DFT results

PBEsol gives a (110)-oriented ordered Sc0.5Al0.5N surface [P4/mmm] (thickness t = 8.7 Å) a CBM depth below vacuum of 2.4 eV.
r²SCAN gives neutral interstitial sulfur (S_i) in ordered Mg0.75Cd0.25S [Pm-3m] (32-atom supercell, referenced to the pure elements) (remark: doubtful: it includes the strain energy of another functional's geometry) a formation energy E_f of 1.7 eV.
PBE gives a (001)-oriented ordered MnSi0.5Ge0.5 surface [P2_1] (thickness t = 9.2 Å) a specific surface energy of 1.8 J m⁻².
PBEsol gives the (110) surface of Heusler MnNi2Sb [Fm-3m] (8.4 Å film) a net magnetic moment μ of 1.0 μB/atom.
r²SCAN gives a (100)-oriented slab of HfO2 (thickness: approx. 7 Å) a CBM depth below vacuum of 1.8 eV.
optB86b-vdW predicts that an atomically thin sheet of As2Br2TiZr [P2/m] (1 ML) (remark: doubtful: it includes the strain energy of another functional's geometry) has a ΔH_f of -0.8 eV per atom.
r2SCAN+D3(BJ) predicts that a sheet of HfSSe [P2/m] (2 layers) has a CBM depth below vacuum of 5.1 eV.
r²SCAN gives an atomically thin sheet of Hf2S5SeZr (remark: doubtful: it includes the strain energy of another functional's geometry) a mixing energy relative to isostructural Hf2ZrS6 and Hf2ZrSe6 sheets of -0.878 meV atom⁻¹.
PBEsol+D3(BJ) gives Al3GaIn2N6 [Cm] a volume per atom of 12 Å3/atom.
PBEsol gives NbO4Ru [Cmmm] a volume per atom of 11 Å3/atom.
LDA gives RhRu2 [C2/c] a shortest nearest-neighbor distance of 2.613 Å.
PBE gives a (11-20)-oriented LaNaOSe surface [R3m] (thickness t = 4.0 Å) a CBM depth below vacuum of 2.2 eV.